DFT (PBEsol) gives BiAu3Mg4 [R-3m, #166] a DOS within ~0.4 eV of EF of 0.284 states/eV per atom.
DFT (PBEsol) gives a Na-on-Pt substitution in cooperite (PtS) (sublattice concentration 1/16) a ΔE_sub of 0.15 eV.
TASK gives a (100)-oriented Al6PAs5 surface [C2, #5] (6.0 Å slab) an ionization potential (IP) of 5.75 eV.
HSE06 hybrid DFT predicts that Ag3HfS4 [P-43m, #215] has a DOS within ~0.4 eV of EF of 0.608 states/eV per atom.
DFT (PBEsol) predicts that a neutral Au-site vacancy (10-fold site) in Au3Mn2 [Fmmm, #69] (periodic cell with 30 atoms) has a DOS within ~0.4 eV of EF of 0.525 states/eV per atom, a total magnetization of the cell of 0.000 μ_B and a largest single-site spin moment (m_max) of 3.908 μ_B.
HSE06 hybrid DFT predicts that Ca2MnI6 [P-31m] has a computed bandgap energy of 4.06 eV.
MS-PBEl predicts that a Si-on-Al substitution in Al2Pt3Sr [P6/mmm, #191] (25% Si doping) (remark: doubtful) has a DOS within ~0.4 eV of EF of 0.293 states/eV per atom.
HSE06 hybrid DFT gives In substituting for Sn (site 1 of 2) in SnGe4 [Cm] (1 in 6) a ΔE_sub of 0.48 eV.
r²SCAN+SOC gives a (11-20)-oriented SrBaF2 surface [R-3m, #166] (6.6 Å slab) a surface energy σ of 0.41 J/m^2.
DFT (PBEsol) predicts that FeNb2 [I4/mcm, #140] has a formation energy of -0.09 eV per atom.
PET-MAD-S 1.6 (machine-learned potential) predicts that Rh3PtAl4 [P4/mmm] (remark: doubtful: it relaxed to a cell whose proportions differ from the given one's by over 8%) has a bulk modulus of 173 GPa.
DFT-LDA gives Mg3Ga [Cmcm] a DOS within ~0.4 eV of EF of 0.324 states/eV per atom.